First-principles data

compound & system & theory & remark & result \\
\hline
formation of Ta(O)(OH)$_{2}$(OS(O)$_{2}$(OH)) and Ta(O)(OH)$_{3}$ from Ta(O)(OH)$_{2}$(OTa(O)(OH)$_{2}$) and H$_{2}$SO$_{4}$ in water & undissociated solutes at 1 mol L⁻¹ in pure water, no explicit solvent molecules & ωB97M-V/SMD//B3LYP-D4 & checked against only a few measurements & reaction free energy at 25 °C -11.3 kJ/mol; electronic energy of reaction 6.5 kJ/mol \\
the aqueous reaction H2O + Si(OH)2(NHSiH3)(OP(O)(OH)2) → SiH3(NH2) + Si(OH)3(OP(O)(OH)2) & undissociated molecules at 1 mol/L in pure water, no explicit solvent & LC-ωPBE-D3(BJ)/SMD//B3LYP-D4 & checked against only a few measurements & reaction free energy at 25 °C -29.1 kJ/mol \\
aq. reaction producing SiBr(OH)(SiH$_{3}$)$_{2}$ + SiH$_{3}$Br from Br$_{2}$ + Si(OH)(SiH$_{3}$)$_{3}$ & undissociated solutes at 1 mol L⁻¹ in pure water, no explicit solvent molecules & ωB97M-V/SMD//B3LYP-D4 & checked against only a few measurements & reaction free energy at 25 °C -294.9 kJ/mol; electronic energy of reaction -296.3 kJ/mol \\
the aqueous reaction H3PO4 + SiH2(OH)(OSiH3) → P(O)(OH)2(OSiH2OH) + SiH3(OH) & undissociated molecules at 1 mol/L in pure water, no explicit solvent & DLPNO-CCSD(T)/CBS//B3LYP-D4 plus ωB97M-V/SMD solvation & checked against only a few measurements & reaction free energy at 25 °C 10.7 kJ/mol \\
aqueous reaction H2O + H16GeSi9 (SMILES [SiH2]1[SiH]2[SiH2][SiH]3[SiH2][SiH]1[SiH2][GeH]([SiH2]2)[SiH2]3) → H18GeOSi9 (SMILES [OH][GeH]1[SiH2][SiH]2[SiH2][SiH]([SiH3])[SiH2][SiH]([SiH2]2)[SiH2]1) & undissociated solutes at 1 mol L⁻¹ in pure water, no explicit solvent molecules & r2SCAN-D4/SMD//B3LYP-D4 & checked against only a few measurements & reaction free energy at 25 °C 41.3 kJ/mol \\
aq. reaction producing SiF(OH)$_{2}$(CH$_{3}$) + H$_{2}$O from Si(OH)$_{3}$(CH$_{3}$) + HF & undissociated solutes at 1 mol L⁻¹ in pure water, no explicit solvent molecules & ωB97M-V/C-PCM//B3LYP-D4 & checked against only a few measurements & reaction free energy at 25 °C -36.9 kJ/mol \\
aq. reaction producing CH$_{3}$COOH + Si(OH)$_{3}$(OSiH$_{3}$) from CH$_{3}$C(O)OOH + Si(OH)$_{3}$(SiH$_{3}$) & undissociated solutes at 1 mol L⁻¹ in pure water, no explicit solvent molecules & ωB97M-V/C-PCM//B3LYP-D4 & checked against only a few measurements & reaction free energy at 25 °C -550.5 kJ/mol \\
aqueous reaction H3PO4 + Si(OH)3(OSiF2(OSi(OH)3)) → SiF2(OSi(OH)3)(OP(O)(OH)2) + Si(OH)4 & undissociated solutes at 1 mol L⁻¹ in pure water, no explicit solvent molecules & DLPNO-CCSD(T)/CBS//B3LYP-D4 plus ωB97M-V/SMD solvation & checked against only a few measurements & reaction free energy at 25 °C 14.3 kJ/mol \\
the aqueous reaction Si(CH3)3(NHSi(OH)3) + HF → Si(CH3)3(NH2) + SiF(OH)3 & undissociated molecules at 1 mol/L in pure water, no explicit solvent & ωB97M-V/SMD//B3LYP-D4 & checked against only a few measurements; the continuum hydrates HF too weakly & reaction free energy at 25 °C -69.4 kJ/mol; electronic energy of reaction -57.2 kJ/mol \\
aq. reaction producing HF + Si(NH$_{2}$)(OSiH$_{3}$)$_{3}$ from SiF(OSiH$_{3}$)$_{3}$ + NH$_{3}$ & undissociated solutes at 1 mol L⁻¹ in pure water, no explicit solvent molecules & r2SCAN-D4/SMD//B3LYP-D4 & checked against only a few measurements; the continuum hydrates HF too weakly & reaction free energy at 25 °C 81.4 kJ/mol \\
aq. reaction producing SiF$_{2}$(NH$_{2}$)(SiH$_{3}$) + SiH$_{4}$ from SiF$_{2}$(SiH$_{3}$)$_{2}$ + NH$_{3}$ & undissociated solutes at 1 mol L⁻¹ in pure water, no explicit solvent molecules & ωB97M-V/C-PCM//B3LYP-D4 & checked against only a few measurements & reaction free energy at 25 °C -92.3 kJ/mol \\
the aqueous reaction HF + Al(OH)2(SbH2)(H2O) → AlF(OH)2(H2O) + SbH3 & undissociated molecules at 1 mol/L in pure water, no explicit solvent & PBE0-D3(BJ)/SMD//B3LYP-D4 & checked against only a few measurements; the continuum hydrates HF too weakly & reaction free energy at 25 °C -127.7 kJ/mol \\
the aqueous reaction HCl + Sc(OH)2(OScF(OH)(H2O))(H2O) → ScFCl(OH)(H2O) + Sc(OH)3(H2O) & undissociated molecules at 1 mol/L in pure water, no explicit solvent & ωB97M-V/C-PCM//B3LYP-D4 & checked against only a few measurements & reaction free energy at 25 °C -18.3 kJ/mol \\
aq. reaction producing CH$_{3}$COOH + Ge(OH)$_{2}$(GeH$_{3}$)$_{2}$ from CH$_{3}$C(O)OOH + GeH(OH)(GeH$_{3}$)$_{2}$ & undissociated solutes at 1 mol L⁻¹ in pure water, no explicit solvent molecules & LC-ωPBE-D3(BJ)/SMD//B3LYP-D4 & checked against only a few measurements & reaction free energy at 25 °C -380.5 kJ/mol \\
the aqueous reaction HCl + Zr(OH)3(OZr(OH)3) → ZrCl(OH)3 + Zr(OH)4 & undissociated molecules at 1 mol/L in pure water, no explicit solvent & PBE0-D3(BJ)/SMD//B3LYP-D4 & checked against only a few measurements & reaction free energy at 25 °C -38.6 kJ/mol \\
the aqueous reaction HF + SiF(OH)(SiH3)2 → SiF2(OH)(SiH3) + SiH4 & undissociated molecules at 1 mol/L in pure water, no explicit solvent & LC-ωPBE-D3(BJ)/SMD//B3LYP-D4 & checked against only a few measurements; the continuum hydrates HF too weakly & reaction free energy at 25 °C -146.5 kJ/mol \\